Q: What does vdW-DF give for CdB2I8 (space group P-3m1)?
A: The hole effective mass mh* harmonically averaged over directions is 1.107 m0.

Task: estimate the r2SCAN+D4 result for ε-indium monoselenide (space group P-6m2).
Answer: volume per atom 29.8 Å³ per atom